Computed values

Calculations on rhombohedral CdHg2S2Se in R3m, No. 160 (-2.25% (0001) biaxial strain) with HSE06 hybrid DFT yield a calculated bandgap energy of 0.63 eV.